Relaxed structures from a DFT study of interstitial F at the Al core of the 30° Shockley partial in AlP (F-43m)

They can include metastable forms and reference structures, such as a clean host or a free molecule. Learned potentials proposed many of the starting structures, and made any amorphous part.

The defect in the perfect supercell (Al288FP288, net moment 0.8 μB), relaxed in r2SCAN:
577
Lattice="20.1282 -18.9771 0 20.1282 18.9771 0 0 0 15.4947" pbc="T T T"
P 20.132 -16.603 -0.001
Al 22.367 -15.813 0
P 15.648 -13.466 -0.001
P 22.368 -13.439 0
Al 17.884 -12.665 -0.001
Al 24.605 -12.646 0
P 11.183 -10.286 -0.001
P 17.889 -10.288 -0.001
P 24.608 -10.272 0
Al 13.419 -9.496 -0.001
Al 20.127 -9.493 -0.001
Al 26.846 -9.474 0
P 13.419 -7.121 -0.001
P 20.128 -7.119 -0.001
P 26.857 -7.099 0
Al 8.946 -6.328 -0.001
Al 15.656 -6.33 -0.001
Al 22.367 -6.326 0
Al 29.095 -6.273 0.001
P 8.947 -3.955 -0.001
P 15.655 -3.956 -0.001
P 22.367 -3.954 0
P 35.811 -3.967 0
P 29.192 -3.903 0
Al 4.474 -3.162 0
Al 11.183 -3.165 -0.001
Al 17.892 -3.165 0
Al 24.608 -3.165 0
Al 31.552 -3.039 0.001
F 33.382 -2.254 0.001
P 4.476 -0.789 0
P 11.183 -0.792 0
P 17.889 -0.793 0
P 24.592 -0.791 0
P 38.02 -0.788 -0.001
P 31.15 -0.673 -0.001
Al 33.508 -0.287 0
Al -0.002 -0.002 -0.001
Al 6.711 0 0
Al 13.418 -0.001 0
Al 20.125 -0.001 0
Al 26.829 0.001 0
P 33.543 2.246 -0.002
P 6.711 2.373 0
P 13.418 2.372 0
P 20.126 2.372 0
P 26.83 2.375 -0.001
Al 35.744 3.121 -0.001
Al 8.946 3.163 0
Al 15.655 3.162 0
Al 22.362 3.163 0
Al 29.067 3.165 -0.001
P 8.947 5.536 0
P 15.655 5.535 0
P 22.362 5.536 0
P 29.07 5.54 -0.001
Al 11.183 6.328 0
Al 17.892 6.327 0
Al 24.599 6.327 -0.001
Al 31.313 6.314 -0.001
P 11.183 8.7 0
P 17.892 8.698 0
P 24.6 8.699 -0.001
Al 13.42 9.496 0
Al 20.127 9.491 0
Al 26.835 9.49 -0.001
P 13.418 11.867 0
P 20.129 11.862 0
P 26.837 11.863 -0.001
Al 15.663 12.65 0
Al 22.364 12.654 0
P 22.367 15.025 0
Al 17.899 15.81 -0.001
Al 19.013 -15.811 1.935
P 19.013 -13.438 1.936
P 25.719 -13.442 1.937
Al 14.534 -12.665 1.932
Al 21.249 -12.649 1.936
P 14.536 -10.287 1.935
P 21.249 -10.277 1.936
P 27.954 -10.28 1.937
Al 16.773 -9.495 1.936
Al 23.486 -9.485 1.936
P 10.065 -7.119 1.935
P 16.773 -7.121 1.936
P 23.487 -7.113 1.936
P 30.184 -7.122 1.936
Al 12.301 -6.33 1.936
Al 19.01 -6.329 1.936
Al 25.726 -6.319 1.933
P 5.593 -3.952 1.936
P 12.301 -3.956 1.936
P 19.01 -3.956 1.936
P 25.736 -3.948 1.932
Al 7.829 -3.164 1.936
Al 14.537 -3.166 1.936
Al 21.247 -3.165 1.936
Al 27.99 -3.168 1.904
Al 34.632 -3.14 1.91
P 1.122 -0.789 1.936
P 7.83 -0.791 1.936
P 14.536 -0.792 1.936
P 21.24 -0.792 1.936
Al 3.356 0.001 1.936
Al 10.065 -0.001 1.936
Al 16.772 -0.002 1.936
Al 23.477 -0.001 1.936
P 3.356 2.373 1.937
P 10.065 2.372 1.937
P 16.772 2.371 1.936
P 23.478 2.373 1.937
P 36.908 2.384 1.935
Al 32.443 3.124 1.904
Al 5.592 3.163 1.937
Al 12.3 3.163 1.937
Al 19.009 3.163 1.936
Al 25.715 3.163 1.938
P 12.301 5.536 1.937
P 19.009 5.535 1.936
P 25.716 5.536 1.936
P 32.43 5.513 1.93
Al 7.827 6.326 1.937
Al 14.537 6.326 1.936
Al 21.245 6.327 1.936
Al 27.952 6.328 1.936
P 14.538 8.698 1.937
P 21.246 8.699 1.936
P 27.954 8.701 1.936
Al 10.06 9.488 1.937
Al 16.775 9.489 1.939
Al 23.481 9.49 1.936
Al 30.192 9.483 1.935
P 16.776 11.858 1.94
P 23.483 11.862 1.936
Al 19.01 12.654 1.937
Al 25.718 12.653 1.936
P 19.018 15.026 1.94
Al 21.25 15.815 1.939
Al 32.423 -6.349 1.955
P 32.41 -4.003 2.012
P 27.917 -0.791 1.952
P 34.71 -0.752 2.012
Al 30.132 0.036 1.97
Al 36.926 0.013 1.954
P 30.178 2.404 1.95
P 20.131 -16.604 3.873
Al 22.366 -15.814 3.874
P 15.654 -13.444 3.873
P 22.366 -13.441 3.873
Al 17.891 -12.654 3.873
Al 24.602 -12.65 3.874
P 11.183 -10.286 3.87
P 17.892 -10.28 3.873
P 24.601 -10.278 3.874
Al 13.419 -9.495 3.871
Al 20.129 -9.49 3.873
Al 26.838 -9.485 3.874
P 13.419 -7.12 3.872
P 20.129 -7.117 3.873
P 26.837 -7.114 3.874
Al 8.946 -6.328 3.872
Al 15.655 -6.33 3.873
Al 22.367 -6.325 3.872
Al 29.075 -6.321 3.874
P 8.948 -3.955 3.873
P 15.655 -3.956 3.873
P 22.367 -3.954 3.871
P 29.059 -3.95 3.878
P 35.781 -3.949 3.86
Al 4.475 -3.162 3.874
Al 11.183 -3.165 3.873
Al 17.892 -3.165 3.872
Al 24.608 -3.163 3.867
Al 31.295 -3.168 3.898
P 4.476 -0.79 3.873
P 11.183 -0.792 3.873
P 17.888 -0.793 3.873
P 24.583 -0.791 3.879
P 31.303 -0.786 3.871
P 38.039 -0.793 3.884
Al 0.011 -0.001 3.879
Al 6.711 0 3.873
Al 13.418 -0.001 3.873
Al 20.124 -0.001 3.873
Al 26.815 0 3.883
Al 33.545 0.011 3.898
P 6.711 2.372 3.874
P 13.418 2.371 3.873
P 20.125 2.372 3.873
P 26.829 2.375 3.877
P 33.54 2.383 3.878
Al 8.946 3.163 3.874
Al 15.655 3.162 3.873
Al 22.361 3.163 3.873
Al 29.063 3.178 3.883
Al 35.781 3.157 3.872
P 8.946 5.535 3.874
P 15.655 5.534 3.873
P 22.362 5.536 3.873
P 29.067 5.548 3.877
Al 11.182 6.327 3.874
Al 17.892 6.325 3.874
Al 24.598 6.327 3.873
Al 31.312 6.314 3.866
P 11.183 8.698 3.874
P 17.893 8.696 3.875
P 24.6 8.699 3.873
Al 13.423 9.482 3.879
Al 20.128 9.49 3.873
Al 26.835 9.49 3.873
P 13.428 11.847 3.885
P 20.13 11.861 3.873
P 26.838 11.862 3.872
Al 15.658 12.661 3.875
Al 22.365 12.653 3.873
P 22.369 15.024 3.874
Al 17.886 15.81 3.875
Al 19.009 -15.817 5.81
P 19.01 -13.444 5.81
P 25.721 -13.441 5.811
Al 14.536 -12.655 5.809
Al 21.246 -12.652 5.81
P 14.537 -10.28 5.81
P 21.246 -10.28 5.81
P 27.957 -10.278 5.811
Al 10.064 -9.492 5.807
Al 16.773 -9.491 5.81
Al 23.483 -9.488 5.811
P 10.065 -7.119 5.808
P 16.774 -7.118 5.81
P 23.482 -7.117 5.811
P 30.193 -7.114 5.811
Al 12.301 -6.329 5.809
Al 19.011 -6.327 5.81
Al 25.719 -6.324 5.81
Al 32.431 -6.324 5.812
P 5.594 -3.952 5.81
P 12.302 -3.956 5.809
P 19.009 -3.955 5.809
P 25.711 -3.953 5.812
P 32.431 -3.952 5.822
Al 7.83 -3.164 5.81
Al 14.538 -3.165 5.81
Al 21.247 -3.164 5.808
Al 27.947 -3.161 5.812
Al 34.672 -3.168 5.803
P 1.128 -0.791 5.814
P 7.831 -0.792 5.81
P 14.535 -0.793 5.81
P 21.237 -0.792 5.812
P 27.948 -0.787 5.812
P 34.666 -0.793 5.822
Al 3.361 0.001 5.812
Al 10.065 -0.001 5.81
Al 16.771 -0.002 5.809
Al 23.472 0.001 5.814
Al 30.188 0 5.808
Al 36.902 -0.004 5.811
P 3.357 2.373 5.81
P 10.065 2.371 5.81
P 16.772 2.37 5.81
P 23.476 2.373 5.811
P 30.186 2.376 5.812
P 36.901 2.371 5.81
Al 5.592 3.164 5.811
Al 12.3 3.162 5.811
Al 19.008 3.162 5.81
Al 25.712 3.166 5.811
Al 32.423 3.166 5.811
P 12.301 5.534 5.811
P 19.009 5.534 5.81
P 25.715 5.539 5.811
P 32.425 5.539 5.811
Al 7.828 6.328 5.811
Al 14.539 6.322 5.812
Al 21.245 6.327 5.81
Al 27.95 6.332 5.813
P 14.541 8.691 5.815
P 21.247 8.698 5.81
P 27.953 8.704 5.81
Al 10.065 9.492 5.811
Al 16.775 9.489 5.811
Al 23.482 9.49 5.81
P 16.777 11.86 5.811
P 23.484 11.862 5.81
Al 19.011 12.652 5.811
Al 25.719 12.653 5.809
P 19.015 15.023 5.81
Al 21.249 15.814 5.811
P 20.13 -16.605 7.747
Al 22.365 -15.815 7.747
P 15.654 -13.444 7.746
P 22.365 -13.442 7.747
Al 17.891 -12.654 7.747
Al 24.601 -12.65 7.747
P 11.181 -10.276 7.746
P 17.891 -10.281 7.747
P 24.602 -10.279 7.747
Al 13.419 -9.491 7.746
Al 20.128 -9.49 7.747
Al 26.838 -9.486 7.747
P 13.419 -7.117 7.747
P 20.127 -7.117 7.747
P 26.838 -7.114 7.747
Al 8.947 -6.328 7.747
Al 15.656 -6.328 7.747
Al 22.364 -6.326 7.747
Al 29.075 -6.321 7.748
P 8.948 -3.956 7.747
P 15.656 -3.955 7.747
P 22.359 -3.954 7.747
P 35.786 -3.953 7.747
P 29.07 -3.949 7.747
Al 4.476 -3.162 7.747
Al 11.184 -3.165 7.747
Al 17.893 -3.165 7.747
Al 24.594 -3.161 7.747
Al 31.311 -3.161 7.747
P 4.481 -0.79 7.747
P 11.183 -0.792 7.747
P 17.886 -0.792 7.747
P 24.594 -0.789 7.747
P 31.304 -0.787 7.747
P 38.024 -0.792 7.747
Al 0.002 -0.001 7.747
Al 6.714 0 7.747
Al 13.418 -0.002 7.747
Al 20.121 -0.001 7.747
Al 26.832 0.002 7.747
Al 33.545 -0.003 7.747
P 6.712 2.373 7.747
P 13.418 2.371 7.747
P 20.124 2.372 7.747
P 26.83 2.376 7.747
P 33.542 2.373 7.747
Al 8.947 3.164 7.747
Al 15.655 3.159 7.747
Al 22.359 3.165 7.747
Al 29.068 3.164 7.747
Al 35.78 3.159 7.747
P 8.947 5.536 7.747
P 15.657 5.53 7.747
P 22.361 5.537 7.747
P 29.069 5.539 7.746
Al 11.183 6.327 7.747
Al 17.892 6.325 7.747
Al 24.597 6.329 7.747
Al 31.306 6.329 7.746
P 11.184 8.699 7.748
P 17.894 8.697 7.747
P 24.6 8.701 7.747
Al 13.421 9.489 7.748
Al 20.129 9.489 7.747
Al 26.835 9.493 7.747
P 13.422 11.86 7.748
P 20.131 11.86 7.747
P 26.838 11.865 7.747
Al 15.659 12.653 7.748
Al 22.366 12.652 7.747
P 22.37 15.024 7.747
Al 17.894 15.812 7.747
Al 19.009 -15.817 9.684
P 19.01 -13.443 9.683
P 25.721 -13.441 9.684
Al 14.536 -12.654 9.683
Al 21.246 -12.652 9.684
P 14.537 -10.28 9.683
P 21.247 -10.28 9.683
P 27.957 -10.277 9.684
Al 10.064 -9.492 9.686
Al 16.774 -9.491 9.683
Al 23.483 -9.488 9.684
P 10.065 -7.118 9.685
P 16.774 -7.118 9.684
P 23.482 -7.116 9.684
P 30.193 -7.114 9.684
Al 12.301 -6.329 9.684
Al 19.011 -6.327 9.684
Al 25.719 -6.324 9.685
Al 32.431 -6.324 9.684
P 5.594 -3.952 9.684
P 12.302 -3.956 9.684
P 19.01 -3.955 9.685
P 25.712 -3.952 9.682
P 32.431 -3.951 9.672
Al 7.83 -3.164 9.683
Al 14.538 -3.165 9.684
Al 21.247 -3.163 9.686
Al 27.947 -3.161 9.683
Al 34.673 -3.168 9.692
P 1.129 -0.791 9.68
P 7.831 -0.791 9.684
P 14.535 -0.792 9.684
P 21.238 -0.791 9.683
P 27.948 -0.787 9.682
P 34.666 -0.792 9.672
Al 3.361 0.001 9.682
Al 10.065 -0.001 9.684
Al 16.771 -0.002 9.685
Al 23.472 0.001 9.681
Al 30.188 0.001 9.686
Al 36.903 -0.003 9.683
P 3.358 2.373 9.683
P 10.065 2.372 9.684
P 16.772 2.37 9.685
P 23.476 2.374 9.683
P 30.186 2.377 9.681
P 36.902 2.371 9.683
Al 5.593 3.164 9.684
Al 12.3 3.163 9.684
Al 19.008 3.163 9.684
Al 25.713 3.166 9.682
Al 32.423 3.167 9.682
P 12.301 5.535 9.684
P 19.009 5.534 9.684
P 25.715 5.539 9.682
P 32.425 5.54 9.681
Al 7.828 6.328 9.684
Al 14.539 6.322 9.683
Al 21.245 6.327 9.684
Al 27.95 6.333 9.68
P 14.541 8.692 9.681
P 21.247 8.699 9.684
P 27.953 8.704 9.682
Al 10.066 9.492 9.684
Al 16.775 9.49 9.684
Al 23.482 9.491 9.684
P 16.777 11.86 9.684
P 23.484 11.862 9.684
Al 19.012 12.653 9.683
Al 25.719 12.653 9.684
P 19.015 15.024 9.683
Al 21.249 15.814 9.683
P 20.132 -16.604 11.62
Al 22.366 -15.813 11.62
P 15.655 -13.443 11.62
P 22.366 -13.441 11.62
Al 17.891 -12.654 11.62
Al 24.602 -12.65 11.62
P 11.183 -10.285 11.623
P 17.893 -10.28 11.62
P 24.602 -10.278 11.621
Al 13.419 -9.494 11.621
Al 20.13 -9.489 11.621
Al 26.838 -9.485 11.621
P 13.419 -7.12 11.621
P 20.13 -7.117 11.621
P 26.837 -7.114 11.621
Al 8.946 -6.327 11.621
Al 15.656 -6.329 11.621
Al 22.368 -6.325 11.622
Al 29.076 -6.321 11.621
P 8.948 -3.954 11.621
P 15.655 -3.956 11.621
P 22.368 -3.953 11.623
P 29.06 -3.949 11.617
P 35.783 -3.948 11.634
Al 4.475 -3.161 11.62
Al 11.183 -3.165 11.621
Al 17.892 -3.165 11.621
Al 24.609 -3.163 11.628
Al 31.297 -3.168 11.597
P 4.476 -0.789 11.621
P 11.183 -0.792 11.621
P 17.889 -0.792 11.621
P 24.584 -0.79 11.616
P 31.304 -0.785 11.623
P 38.04 -0.792 11.609
Al 0.011 -0.001 11.615
Al 6.711 0 11.621
Al 13.418 -0.001 11.621
Al 20.125 0 11.621
Al 26.816 0.001 11.611
Al 33.546 0.013 11.596
P 6.711 2.373 11.621
P 13.418 2.372 11.621
P 20.125 2.372 11.621
P 26.83 2.376 11.617
P 33.54 2.385 11.615
Al 8.946 3.163 11.621
Al 15.655 3.162 11.621
Al 22.361 3.164 11.621
Al 29.064 3.179 11.61
Al 35.782 3.158 11.62
P 8.946 5.536 11.621
P 15.655 5.534 11.622
P 22.362 5.536 11.621
P 29.067 5.549 11.615
Al 11.182 6.327 11.621
Al 17.892 6.326 11.621
Al 24.599 6.328 11.621
Al 31.312 6.315 11.626
P 11.183 8.699 11.622
P 17.893 8.697 11.62
P 24.6 8.7 11.621
Al 13.423 9.482 11.616
Al 20.128 9.491 11.621
Al 26.835 9.491 11.621
P 13.428 11.848 11.611
P 20.13 11.862 11.621
P 26.838 11.863 11.621
Al 15.658 12.662 11.62
Al 22.365 12.653 11.621
P 22.37 15.025 11.619
Al 17.887 15.81 11.619
Al 32.423 -6.348 13.541
P 32.412 -4.001 13.483
P 27.918 -0.79 13.543
P 34.71 -0.752 13.482
Al 30.133 0.038 13.524
Al 36.926 0.013 13.539
P 30.179 2.405 13.542
Al 19.013 -15.81 13.558
P 19.013 -13.438 13.557
P 25.72 -13.441 13.558
Al 14.534 -12.664 13.561
Al 21.249 -12.649 13.558
P 14.537 -10.287 13.558
P 21.249 -10.277 13.558
P 27.954 -10.28 13.558
Al 16.773 -9.495 13.558
Al 23.487 -9.485 13.558
P 10.065 -7.119 13.558
P 16.774 -7.12 13.557
P 23.488 -7.113 13.559
P 30.184 -7.121 13.559
Al 12.301 -6.33 13.557
Al 19.011 -6.328 13.558
Al 25.727 -6.318 13.562
P 5.593 -3.952 13.557
P 12.301 -3.956 13.558
P 19.01 -3.956 13.558
P 25.737 -3.948 13.563
Al 7.829 -3.164 13.557
Al 14.537 -3.165 13.558
Al 21.248 -3.164 13.558
Al 27.991 -3.167 13.591
Al 34.634 -3.14 13.584
P 1.123 -0.789 13.557
P 7.83 -0.791 13.558
P 14.536 -0.792 13.558
P 21.241 -0.792 13.558
Al 3.357 0.001 13.558
Al 10.065 -0.001 13.558
Al 16.772 -0.001 13.558
Al 23.477 0 13.558
P 3.357 2.373 13.557
P 10.065 2.372 13.558
P 16.772 2.371 13.558
P 23.479 2.373 13.557
P 36.908 2.384 13.557
Al 32.444 3.125 13.589
Al 5.592 3.163 13.558
Al 12.3 3.163 13.558
Al 19.009 3.163 13.558
Al 25.716 3.163 13.556
P 12.301 5.536 13.558
P 19.009 5.535 13.558
P 25.716 5.537 13.557
P 32.43 5.514 13.562
Al 7.827 6.326 13.558
Al 14.537 6.327 13.558
Al 21.245 6.327 13.558
Al 27.952 6.328 13.557
P 14.538 8.698 13.559
P 21.246 8.699 13.558
P 27.954 8.701 13.557
Al 10.061 9.489 13.559
Al 16.775 9.489 13.556
Al 23.482 9.491 13.558
Al 30.192 9.484 13.558
P 16.776 11.858 13.554
P 23.483 11.862 13.558
Al 19.01 12.655 13.557
Al 25.719 12.653 13.557
P 19.018 15.026 13.554
Al 21.25 15.816 13.555
